| crystal | case | method | remark | result |
|---|---|---|---|---|
| O2 adsorbed on Ru(0001) precovered with 1.9 chd per nm² | 1.59 nm² cell, chd: 1,3-cyclohexadiene | optB88-vdW//rev-vdW-DF2 | the same calculation in rev-vdW-DF2 missed its lab check on clean surfaces; an adsorbed state may be short-lived; only a state on top of the layer, and a chemisorbed one may have been missed | adsorption energy (negative if bound) -0.38 eV |
| gas-phase electron-impact dissociative ionization SeOF4 + e⁻ → F⁺ + SeOF3 + 2e⁻ | - | ωB97M-V//ωB97X-D3(BJ) | not checked against measurements | thermochemical threshold energy at 0 K 20.44 eV |